According to HSE06 ΔSCF on r²SCAN geometries, the Se–H complex (Se_{As}–H_{i}) in gallium monoarsenide (GaAs) (charge 0, atom: Se with 3 Ga at 2.49 Å, part of the defect) (remark: such values missed their lab check, which had only other elements; one k-point can split like atoms by about 0.3 eV) has a Se 3d BE shift referenced to the selenium-on-arsenic defect with charge +1 of -0.70 eV.
At the r²SCAN ΔSCF level, a native Se interstitial in zinc monoselenide (ZnSe) (charge 0, atom: Se with 1 Se at 2.33 Å and 2 Zn at 2.37 to 2.47 Å, part of the defect) (remark: such values missed their lab check, which had only other elements) shows a ΔBE(Se 3d) vs. defect-free bulk of -0.24 eV, an initial-state Se 3d binding-energy shift with respect to the pristine crystal of -0.17 eV and a final-state relaxation contribution to the Se 3d BE shift from the perfect-lattice value of -0.07 eV.